Computed values

Q: What does r2SCAN give for YCuHfS4 [#74]?
A: The elastic modulus c11 is 136 GPa, the elastic modulus c12 is 42.0 GPa, the elastic modulus c13 is 54.1 GPa, the elastic modulus c22 is 113 GPa, the elastic modulus c23 is 57.0 GPa and the elastic modulus c33 is 115 GPa.

Q: What does r2SCAN give for LaCuSe2 [#14]?
A: The elastic modulus c11 is 83.1 GPa, the elastic modulus c12 is 46.1 GPa, the elastic modulus c13 is 42.6 GPa, the elastic modulus c22 is 129 GPa, the elastic modulus c23 is 42.5 GPa and the elastic modulus c33 is 105 GPa.

Q: What does r2SCAN+rVV10 give for MoTe4Br [#2]?
A: The elastic modulus c44 is 8.9 GPa, the elastic modulus c55 is 9.9 GPa, the elastic modulus c66 is 10.6 GPa, the elastic modulus c14 is -0.8 GPa, the elastic modulus c15 is -0.2 GPa and the elastic modulus c16 is -0.2 GPa.

Q: What does r2SCAN+rVV10 give for Rb2NbCl6 [Fm-3m] (remark: elastically unstable)?
A: The elastic modulus c11 is 12.5 GPa, the elastic modulus c12 is 21.5 GPa and the elastic modulus c44 is 10.0 GPa.